Simulation summary

beryllium cadmium zinc selenide BeCdZn2Se4 (Cm) | HSE06 hybrid DFT | calculated lowest direct bandgap 2.390 eV
francium copper silver oxide Fr2CuAgO4 (Amm2), uniaxially strained by +1% along [100] | HSE06 hybrid DFT | calculated lowest direct bandgap 3.117 eV | energy difference ΔE with respect to the unstrained lattice 1.092 meV atom⁻¹ | σ (uniaxial, tension positive) 1.429 GPa
Li2TlAsI6 (R-3), +2% uniaxial strain along [0001] | evGW0@r²SCAN | calculated lowest direct bandgap 3.383 eV
cesium potassium gold antimonide CsK3Au2Sb2 (Pm), with the lattice vectors of CsK3Au2As2 | HSE06 hybrid DFT | calculated lowest direct bandgap 1.526 eV